Crystal; Symmetry; System; Theory; Remark; Result
As1 Na1 Sr1(110) surface; F-43m, #216; thickness t = 15.1 Å; HISS+SOC; -; theoretical E_gap 1.58 eV
Cr1 Mo1 Nb6; I4/mmm, #139; -; HSE06; doubtful: it includes the strain energy of another functional's geometry; formation energy per atom 0.13 eV atom⁻¹
Hg5 Te6 Zn1; P3m1, #156; neutral mercury monovacancy (site 5 of 5), 48-atom supercell; HSE06; doubtful: the run may have ended in a false, metastable or unconverged electronic or spin state; "theoretical largest Eg near the Fermi energy 0.223 eV; theoretical highest occupied to lowest unoccupied eigenvalue gap 0.000 eV; net μ_spin per cell 0.499 Bohr magnetons; largest single-site spin moment (m_max) 0.032 Bohr magnetons"
Au8 Ge1(110) surface; I4/mmm, #139; thickness t = 12.3 Å; r2SCAN+SOC; -; mean density of states in a window of roughly ±0.2 eV centred on EF 0.296 states/eV per atom
La3RhZn3SnGe; P-6; -; PET-MAD-S 1.6 (machine-learned potential); -; bulk modulus K 57 GPa
MnTe4; P4/mcc; -; PBEsol+SOC; not the ground state; magnetic moment 0.55 μB per atom
Fe4Pt3Pd2; C2/m; (001) surface, 7.7 Å film; HSE06; -; "mean density of states in a window of roughly ±0.2 eV centred on EF 0.379 states/eV per atom; spin polarization near the Fermi level -32.01 %; largest single-site spin moment (m_max) 3.711 Bohr magnetons"
MgRh4Zn3; R-3m; (11-20) surface, 6.4 Å film; HSE06; -; mean density of states in a window of roughly ±0.2 eV centred on EF 0.470 states/eV per atom
Ba1 Ir1 O5; P-1, #2; nickel replacing iridium, 1/4 substitution; HSE06; -; "net μ_spin per cell 3 Bohr magnetons; largest single-site spin moment (m_max) 0.879 Bohr magnetons"
Ga3 Ru1 Sr2; P6_3/mmc, #194; -; r2SCAN+rVV10; -; mean density of states in a window of roughly ±0.4 eV centred on EF 0.536 states/eV per atom
TiSi2-type titanium digermanide(001) surface; -; thickness t = 6.5 Å; r2SCAN+rVV10; -; WF 4.18 eV
Ga3 Ge2 Y3 Zn1; P-62m, #189; -; r2SCAN+SOC; doubtful: it includes the strain energy of another functional's geometry; formation energy per atom -0.69 eV atom⁻¹
Ag1 Au1 Ca1 S4 Si1; C2, #5; -; r²SCAN; -; "onset of the high-absorption region (α ≥ 10/μm) 3.072 eV; spectral reflectance at 589 nm 21.23 %; 589 nm refractive index 2.709; k at 589 nm 0.028; 193 nm refractive index 2.229; k at 193 nm 1.658"
Ag3 Au2; R-3m, #166; -; LDA; -; bulk modulus K 158 GPa
F6 Na1 Rb2 Ru1(110) surface; Fm-3m, #225; thickness t = 9.0 Å; HSE06; -; CBM depth below vacuum 3.49 eV
Mo1 Se4 Ta1; Pmma, #51; nanosheet, thickness 1 layer; r2SCAN+rVV10+SOC; -; mean density of states in a window of roughly ±0.2 eV centred on EF 0.505 states/eV per atom
As1 Sb2 Sc4 Te1; P2/m, #10; bismuth replacing arsenic, 1/4 substitution; r2SCAN+SOC; -; mean density of states in a window of roughly ±0.4 eV centred on EF 0.345 states/eV per atom
Hf1 Ni1 Pt1 Zn1; I-4m2, #119; neutral hafnium antisite on the platinum site, relative to the pure elements, supercell of 32 atoms; PBEsol; -; ΔEf 2.85 eV
Ag1 Pd6 Zn2(010) surface; Fmmm, #69; thickness t = 10.9 Å; SOGGA; -; theoretical E_gap 0.00 eV
Co2 Ni1 Te6; P-31m, #162; nanosheet, thickness 1 layer; r2SCAN+rVV10; -; formation energy per atom -0.06 eV atom⁻¹
In1 Rb1 S1 Se1; P2/m, #10; -; HSE06; -; "harmonic average of the effective mass of holes over crystal directions 0.665 m_0; energy of mixing ΔE_mix (reference states: RbInS2 and RbInSe2, both in space group R-3m) 13.72 meV per atom"
As3 O24 Sb5 Zn12; P1, #1; -; PBEsol; -; "longitudinal sound speed in the polycrystalline material 2.966 km/s; polycrystalline shear wave velocity 1.755 km/s; Debye temperature from elastic constants 230.2 K"
Ga1 Hf1 Pd1 Ru1; I-4m2, #119; neutral gallium monovacancy, 32-atom supercell; r2SCAN+SOC; -; mean density of states in a window of roughly ±0.4 eV centred on EF 0.368 states/eV per atom
Hg3SeTe2; Imm2; -; HSE06; -; theoretical highest occupied to lowest unoccupied eigenvalue gap 0.000 eV